| formula | case | theory | remark | quadrupole coupling C_Q of ²H [MHz] | field-gradient asymmetry η |
|---|---|---|---|---|---|
| amorphous Ga-Zn oxide (Ga:Zn = 2:1) | H atom (of a hydroxyl; nearest O at 0.987 and 1.62 Å; its O has Ga at 1.85 Å (which has 4 O), Ga at 2.09 Å (5 O)) at interstitial H (charge +1; as a hydroxyl; nearest metals Ga at 2.3 Å, Ga at 2.4 Å, Ga at 2.6 Å, Zn at 2.6 Å and Zn at 3.0 Å) | r²SCAN | such values missed their lab check, which had only other elements; a learned potential made the glass | 0.219 | 0.14 |